We ran r2SCAN meta-GGA on Se$_{\mathrm{O}}$ in Ca$_{4}$Bi$_{2}$O (#139) (1 in 5) and found that its lattice parameter a is 4.829 Å, its lattice parameter c is 16.66 Å, its ⟨d⟩ from the doped site to its 4 NNs is 2.683 Å and its atomic volume change ΔΩ/Ω$_{0}$ is 4.925 %.
When Ge$_{\mathrm{Sb}}$ (site 4 of 4) in In$_{7}$GaSb$_{8}$ (#115) (6.25% Ge) is calculated with r2SCAN meta-GGA, the lattice parameter a is 4.585 Å, the lattice parameter c is 25.85 Å, the ⟨d⟩ from the doped site to its 4 NNs is 2.585 Å and the atomic volume change ΔΩ/Ω$_{0}$ is -1.399 %.
We ran r2SCAN meta-GGA on Ba$_{\mathrm{Cs}}$ in Cs$_{2}$TaBr$_{2}$I$_{4}$ (#12) (1 in 8) and found that its lattice parameter a is 10.67 Å, its cell parameter along the b axis is 11.82 Å, its lattice parameter c is 7.926 Å and its atomic volume change ΔΩ/Ω$_{0}$ is -1.615 %.
When Si$_{\mathrm{Ge}}$ in NpRh$_{2}$Ge$_{2}$ (#139) (10% Si) is calculated with DFT (PBEsol), the lattice parameter a is 4.041 Å, the lattice parameter c is 10.39 Å, the ⟨d⟩ from the doped site to its 5 NNs is 2.382 Å and the atomic volume change ΔΩ/Ω$_{0}$ is -0.672 %.
When NiCu$_{2}$Si (#69) is calculated with r2SCAN meta-GGA, the lattice parameter a is 4.866 Å, the cell parameter along the b axis is 4.869 Å, the lattice parameter c is 7.528 Å, the crystallographic density D$_{x}$ is 7.965 g/cm3, the mean nearest-neighbour distance is 2.433 Å and the average nearest-neighbor distance around Ni (CN = 12) is 2.511 Å.
When Tl4ZrTe4 (C2/m) is calculated with HSE06 hybrid DFT, the lattice parameter a is 15.27 Å, the cell parameter along the b axis is 4.341 Å, the lattice parameter c is 11.38 Å, the crystallographic density D$_{x}$ is 7.366 g/cm3, the mean nearest-neighbour distance is 3.032 Å and the lattice parameter β (conventional cell) is 121.9 degrees.
We ran r2SCAN meta-GGA on Co$_{\mathrm{Fe}}$ (site 2 of 2) in LiFeO$_{3}$ (#1) (1 in 6) (remark: not the ground state) and found that its lattice parameter a is 4.770 Å, its cell parameter along the b axis is 4.789 Å, its lattice parameter c is 5.098 Å, its ⟨d⟩ from the doped site to its 6 NNs is 1.833 Å and its atomic volume change ΔΩ/Ω$_{0}$ is -0.095 %.
When Se$_{\mathrm{P}}$ (5-fold site) in Ca$_{2}$Ni$_{4}$ZnP$_{3}$ (#21) (1 in 9) is calculated with r2SCAN meta-GGA, the lattice parameter a is 5.641 Å, the cell parameter along the b axis is 5.618 Å, the lattice parameter c is 9.326 Å, the ⟨d⟩ from the doped site to its 5 NNs is 2.580 Å and the atomic volume change ΔΩ/Ω$_{0}$ is 2.037 %.
When SiC (#156) is calculated with HSE06 hybrid DFT, the lattice parameter a is 3.073 Å and the lattice parameter c is 12.57 Å.
We ran r2SCAN meta-GGA on B$_{7}$P$_{3}$As$_{2}$Sb$_{2}$ (#160) and found that its lattice parameter a is 3.411 Å and its lattice parameter c is 58.55 Å.
We ran r²SCAN+rVV10 on WMo$_{3}$Se$_{5}$Te$_{3}$ (#6) and found that its lattice parameter a is 5.867 Å, its cell parameter along the b axis is 3.391 Å and its lattice parameter c is 13.55 Å.
We ran r2SCAN meta-GGA on Ca$_{\mathrm{Mg}}$ in SrMgTiPt$_{2}$ (#119) (1 in 5) and found that its lattice parameter a is 4.334 Å, its lattice parameter c is 11.48 Å, its ⟨d⟩ from the doped site to its 4 NNs is 2.713 Å and its atomic volume change ΔΩ/Ω$_{0}$ is 2.044 %.
When Al$_{\mathrm{In}}$ (site 3 of 5) in In$_{5}$Ga$_{3}$P$_{4}$As$_{4}$ (#156) (1 in 15) is calculated with r2SCAN meta-GGA, the lattice parameter a is 4.104 Å, the lattice parameter c is 27.08 Å and the ⟨d⟩ from the doped site to its 4 NNs is 2.413 Å.
We ran r2SCAN meta-GGA on PdNi$_{4}$AlP (#123) and found that its lattice parameter a is 3.618 Å and its lattice parameter c is 6.357 Å.
We ran HSE06 hybrid DFT on N$_{\mathrm{O}}$ (site 2 of 7) in BaCoP$_{2}$O$_{7}$ (#2) (3.57% N) and found that its lattice parameter a is 5.314 Å, its cell parameter along the b axis is 7.521 Å, its lattice parameter c is 7.607 Å, its average distance from the dopant atom to the nearest neighboring atom is 1.623 Å and its atomic volume change ΔΩ/Ω$_{0}$ is 0.117 %.
When Nb$_{\mathrm{Mo}}$ in Mo$_{2}$RhCo (#123) (1 in 16) is calculated with r2SCAN meta-GGA, the lattice parameter a is 3.786 Å, the lattice parameter c is 3.818 Å, the ⟨d⟩ from the doped site to its 12 NNs is 2.713 Å and the atomic volume change ΔΩ/Ω$_{0}$ is 0.487 %.